Computed values

Within r²SCAN with spin–orbit coupling, holes in monteponite (cadmium oxide) (remark: The undoped crystal's own electrons and holes change the coefficient by 10 μV/K or more up to 10¹⁹ per cm³ at 300 K, up to 10²⁰ at 600 K and up to 10²¹ at 900 K, and the second set's often at heavier doping and lower temperature too. Those values, of which some even have their sign reversed, hang on the gap, and on giving electrons and holes the same relaxation time. r2SCAN usually makes a gap too narrow. HSE06 gives these bands a gap of 0.88 eV) is found to have a Seebeck coefficient S at T = 600 K and doping concentration 1e+18 cm⁻³ of -8 μV K⁻¹, a Seebeck coefficient S at T = 600 K and doping concentration 1e+19 cm⁻³ of 30 μV K⁻¹, a Seebeck coefficient S at T = 600 K and doping concentration 1e+20 cm⁻³ of 284 μV K⁻¹ and a Seebeck coefficient S at T = 600 K and doping concentration 1e+21 cm⁻³ of 252 μV K⁻¹. Within HSE06 with spin–orbit coupling, holes in KCdSb (P4/nmm) is found to have a Seebeck coefficient S at T = 600 K and doping concentration 1e+18 cm⁻³ of -70 μV K⁻¹, a Seebeck coefficient S at T = 600 K and doping concentration 1e+19 cm⁻³ of 54 μV K⁻¹, a Seebeck coefficient S at T = 600 K and doping concentration 1e+20 cm⁻³ of 151 μV K⁻¹ and a Seebeck coefficient S at T = 600 K and doping concentration 1e+21 cm⁻³ of 62 μV K⁻¹. Within r²SCAN with spin–orbit coupling, holes in Y₆PdBr₁₀ (P1̄) (remark: The undoped crystal's own electrons and holes change the coefficient by 10 μV/K or more up to 10¹⁹ per cm³ at 600 K and up to 10²⁰ at 900 K, and the second set's often at heavier doping and lower temperature too. Those values, of which some even have their sign reversed, hang on the gap, and on giving electrons and holes the same relaxation time. r2SCAN usually makes a gap too narrow. HSE06 gives these bands a gap of 0.72 eV) is found to have a Seebeck coefficient S at T = 600 K and doping concentration 1e+18 cm⁻³ of -121 μV K⁻¹, a Seebeck coefficient S at T = 600 K and doping concentration 1e+19 cm⁻³ of 362 μV K⁻¹, a Seebeck coefficient S at T = 600 K and doping concentration 1e+20 cm⁻³ of 262 μV K⁻¹ and a Seebeck coefficient S at T = 600 K and doping concentration 1e+21 cm⁻³ of 80 μV K⁻¹. Electrons in Ca₂V₂O₇ (calcium pyrovanadate) (C2/m) was studied in r²SCAN with spin–orbit coupling, where its Seebeck coefficient S at T = 600 K and doping concentration 1e+18 cm⁻³ equals -803 μV K⁻¹, its Seebeck coefficient S at T = 600 K and doping concentration 1e+19 cm⁻³ equals -605 μV K⁻¹, its Seebeck coefficient S at T = 600 K and doping concentration 1e+20 cm⁻³ equals -407 μV K⁻¹ and its Seebeck coefficient S at T = 600 K and doping concentration 1e+21 cm⁻³ equals -214 μV K⁻¹. Within r²SCAN with spin–orbit coupling, holes in HfZrO₄ (HZO) (P2₁/c) is found to have a Seebeck coefficient S at T = 600 K and doping concentration 1e+18 cm⁻³ of 671 μV K⁻¹, a Seebeck coefficient S at T = 600 K and doping concentration 1e+19 cm⁻³ of 473 μV K⁻¹, a Seebeck coefficient S at T = 600 K and doping concentration 1e+20 cm⁻³ of 278 μV K⁻¹ and a Seebeck coefficient S at T = 600 K and doping concentration 1e+21 cm⁻³ of 109 μV K⁻¹. Within HSE06 with spin–orbit coupling, holes in Ca₂TiO₄ (Pnma) is found to have a Seebeck coefficient S at T = 600 K and doping concentration 1e+18 cm⁻³ of 749 μV K⁻¹, a Seebeck coefficient S at T = 600 K and doping concentration 1e+19 cm⁻³ of 551 μV K⁻¹, a Seebeck coefficient S at T = 600 K and doping concentration 1e+20 cm⁻³ of 352 μV K⁻¹ and a Seebeck coefficient S at T = 600 K and doping concentration 1e+21 cm⁻³ of 157 μV K⁻¹. Holes in LaF₃ (lanthanum fluoride) (Pmmn) was studied in r²SCAN with spin–orbit coupling, where its Seebeck coefficient S at T = 600 K and doping concentration 1e+18 cm⁻³ equals 804 μV K⁻¹, its Seebeck coefficient S at T = 600 K and doping concentration 1e+19 cm⁻³ equals 606 μV K⁻¹, its Seebeck coefficient S at T = 600 K and doping concentration 1e+20 cm⁻³ equals 409 μV K⁻¹ and its Seebeck coefficient S at T = 600 K and doping concentration 1e+21 cm⁻³ equals 222 μV K⁻¹. Within r²SCAN with spin–orbit coupling, electrons in AgCd₂GaSe₄ (I4̄2m) is found to have a Seebeck coefficient S at T = 600 K and doping concentration 1e+18 cm⁻³ of -296 μV K⁻¹ and a Seebeck coefficient S at T = 600 K and doping concentration 1e+19 cm⁻³ of -127 μV K⁻¹. Within r²SCAN with spin–orbit coupling, holes in zircon-type ZrSiO₄ is found to have a Seebeck coefficient S at T = 600 K and doping concentration 1e+18 cm⁻³ of 751 μV K⁻¹, a Seebeck coefficient S at T = 600 K and doping concentration 1e+19 cm⁻³ of 553 μV K⁻¹, a Seebeck coefficient S at T = 600 K and doping concentration 1e+20 cm⁻³ of 357 μV K⁻¹ and a Seebeck coefficient S at T = 600 K and doping concentration 1e+21 cm⁻³ of 185 μV K⁻¹. Holes in InSn2Br5 (I4/mcm) was studied in r²SCAN with spin–orbit coupling, where its Seebeck coefficient S at T = 600 K and doping concentration 1e+18 cm⁻³ equals 717 μV K⁻¹, its Seebeck coefficient S at T = 600 K and doping concentration 1e+19 cm⁻³ equals 519 μV K⁻¹, its Seebeck coefficient S at T = 600 K and doping concentration 1e+20 cm⁻³ equals 320 μV K⁻¹ and its Seebeck coefficient S at T = 600 K and doping concentration 1e+21 cm⁻³ equals 124 μV K⁻¹. Within HSE06 with spin–orbit coupling, holes in Rb₅SiO₄(OH) (C2/m) (remark: The holes are so heavy that they may hop rather than move in bands, which the calculation assumes) is found to have a Seebeck coefficient S at T = 600 K and doping concentration 1e+18 cm⁻³ of 815 μV K⁻¹, a Seebeck coefficient S at T = 600 K and doping concentration 1e+19 cm⁻³ of 616 μV K⁻¹, a Seebeck coefficient S at T = 600 K and doping concentration 1e+20 cm⁻³ of 418 μV K⁻¹ and a Seebeck coefficient S at T = 600 K and doping concentration 1e+21 cm⁻³ of 218 μV K⁻¹. Within HSE06 with spin–orbit coupling, electrons in Bi₂ZnTiO₆ (bismuth zinc titanate) (Cm) is found to have a Seebeck coefficient S at T = 600 K and doping concentration 1e+18 cm⁻³ of -490 μV K⁻¹, a Seebeck coefficient S at T = 600 K and doping concentration 1e+19 cm⁻³ of -294 μV K⁻¹ and a Seebeck coefficient S at T = 600 K and doping concentration 1e+20 cm⁻³ of -123 μV K⁻¹. Electrons in chalcopyrite lithium indium diselenide (I4̄2d) was studied in r²SCAN with spin–orbit coupling, where its Seebeck coefficient S at T = 600 K and doping concentration 1e+18 cm⁻³ equals -410 μV K⁻¹, its Seebeck coefficient S at T = 600 K and doping concentration 1e+19 cm⁻³ equals -220 μV K⁻¹ and its Seebeck coefficient S at T = 600 K and doping concentration 1e+20 cm⁻³ equals -77 μV K⁻¹. Within HSE06 with spin–orbit coupling, electrons in NH₄Ga(NH₃)F₄ (C2/m) is found to have a Seebeck coefficient S at T = 600 K and doping concentration 1e+18 cm⁻³ of -497 μV K⁻¹, a Seebeck coefficient S at T = 600 K and doping concentration 1e+19 cm⁻³ of -301 μV K⁻¹ and a Seebeck coefficient S at T = 600 K and doping concentration 1e+20 cm⁻³ of -126 μV K⁻¹. Holes in Ag₃NbS₄ (P4̄3m) was studied in HSE06 with spin–orbit coupling, where its Seebeck coefficient S at T = 600 K and doping concentration 1e+18 cm⁻³ equals 685 μV K⁻¹, its Seebeck coefficient S at T = 600 K and doping concentration 1e+19 cm⁻³ equals 488 μV K⁻¹, its Seebeck coefficient S at T = 600 K and doping concentration 1e+20 cm⁻³ equals 295 μV K⁻¹ and its Seebeck coefficient S at T = 600 K and doping concentration 1e+21 cm⁻³ equals 123 μV K⁻¹. Electrons in Rb₃NaBe₂F₈ (P3̄m1) was studied in r²SCAN with spin–orbit coupling, where its Seebeck coefficient S at T = 600 K and doping concentration 1e+18 cm⁻³ equals -500 μV K⁻¹, its Seebeck coefficient S at T = 600 K and doping concentration 1e+19 cm⁻³ equals -304 μV K⁻¹ and its Seebeck coefficient S at T = 600 K and doping concentration 1e+20 cm⁻³ equals -129 μV K⁻¹.